- amorphous InGaZnO4 of low density (4.75 g/cm³), Ga atom (bonded to 4 O at 1.80 to 1.89 Å), defect-free, quenched sample 1: DFT-r2SCAN (remark: such values missed their lab check; a learned potential made the glass) C_Q(⁷¹Ga) 15.8 MHz, quadrupolar asymmetry parameter ηQ 0.79
- shorted metal-ferroelectric-metal structure of Pca2_1 Hf0.5Zr0.5O2(111) with Ru(0001) as top and bottom electrodes, 6 cation planes thick, ordered alloy, hcp Ru strained to fit the film, abrupt single-domain model, polarization counted from cubic fluorite, with 1/2 F added for each outermost cation at its top interface, at the bottom electrode: RPBE on r2SCAN+rVV10 geometries (remark: the same calculation in r2SCAN+rVV10 missed its lab check; includes any change in the interface's bonding) electron barrier with polarization pointing away from the electrode minus that with it pointing toward the electrode -0.16 eV
- interstitial Re in amorphous TiN, relaxed from the largest voids, site-averaged: DFT-r2SCAN (remark: this method missed its lab check; a learned potential made the glass; the glass settled further at some sites; some hops don't start from their lowest state; single hops understate the barrier to diffusion) lowest hopping barrier (single jump) 2.37 eV, saddle-point solution energy of the lowest-barrier hop vs. bulk Re 3.91 eV
- SiO2(101) surface (α-cristobalite) bearing 4.9 OH/nm² as single silanols, reaction O-H* + Si2H6 → O-SiH3* + SiH4 (first ligand exchange), 1.63 nm² slab cell: ωB97M-V//r2SCAN+rVV10 (remark: r2SCAN+rVV10 missed its lab check on barriers; a lower path may exist) Ea from the adsorbed state 1.86 eV, energy of the transition state above the separated reactants 1.48 eV, Ea,rev (from adsorbed products) 2.85 eV, overall reaction barrier, maximum energy rise from any state to a subsequent state, including product desorption 1.86 eV
- hydroxylated m-ZrO2(-111) surface (4.5 bridging OH/nm²), reaction O-H* + MoCl5 → O-MoCl4* + HCl at a full inhibitor layer of bis(dimethylamino)dimethylsilane (bound by SiMe2(NMe2)2 + H* → SiC4H12N* + C2H7N; 2.3 per nm²), lateral cell area: 1.33 nm²: rev-vdW-DF2//r2SCAN+rVV10 (remark: not checked against measurements; a structure isn't fully relaxed; from a constrained structure, not a true saddle; the reference layer relaxed to a lower form) saddle-point energy relative to the isolated reactants 3.02 eV, activation barrier relative to the adsorbed state 3.41 eV, ΔETS = ETS(with inhibitor) − ETS(without inhibitor), best site on each surface 4.72 eV
- rock salt Al0.83Sc0.17N with Gd on 4.17% of the cation sites, stress-free, one quasi-random Al38Sc8Gd2N48 cell: r2SCAN+rVV10 (remark: not checked against measurements) lattice parameter a 4.183 Å
- ZnO(11-20) with an amorphous Al2O3 overlayer, O atom (bonded to 1 Al at 1.77 Å and 2 Zn at 1.96 to 1.97 Å; 0.6 Å into the ZnO from the interface) in a stack: HSE06 ΔSCF (remark: atoms' shifts narrowly missed their lab check; one small model of the interface) O 1s CLS vs. mean BE inside ZnO 0.00 eV
- substitutional F on the O site in amorphous In-Zn-O (In:Zn = 1:2), on a threefold-coordinated O site with Zn neighbors at 1.86, 1.90 and 1.90 Å in the pristine host: DD-PBE0 (remark: a learned potential made the glass; not checked against measurements; one site in one model) (+1/-1) CTL below the CBM -0.90 eV